First-principles data

Crystal & Case & Method & Remark & Initial-state O 1s core-level shift (CLS) from the mean O binding energy in the defect-free film [eV] & Initial-state chemical shift of the O 1s XPS binding energy from the same atom's defect-free value [eV] \\
\hline
amorphous InGaZnO4 (cooled at 3 K/ps) & O atom (bonded to 2 In and 2 Ga; 3.28 Å from the defect) at an O vacancy (charge 0; the missing O was bonded to 1 In, 1 Ga and 1 Zn; nearest metals Ga at 1.5 Å, Zn at 1.8 Å, In at 1.8 Å, In at 3.4 Å and Zn at 3.4 Å) & r²SCAN & not checked against measurements; a learned potential made the glass; with the core hole its sign may differ & 0.16 & 0.06 \\